Simulation summary

Task: estimate the PW6B95-D3(BJ)//ωB97X-D3(BJ) result for the gas-phase reaction C6H5NH2 + SiF(OSiH3)3 → HF + Si(OSiH3)3(NHC6H5) (second reactant: a molecular model of a fluoride; surface modeled: silica) (remark: not checked against measurements).
Answer: enthalpy of reaction at 298 K 73.0 kJ mol⁻¹

Q: What does CCSD(T)//PBE0-D3(BJ) give for the gas-phase reaction ZrEtCl3 → ZrHCl3 + C2H4 (remark: not checked against measurements)?
A: The reaction enthalpy at 298 K is 136.3 kJ mol⁻¹.